Computed values

r²SCAN+U, harmonic predicts that scheelite-type SrMoO4 (element: Sr) has a r2SCAN+U rms vibrational amplitude of Sr per Cartesian direction at 298 K of 0.086 angstrom.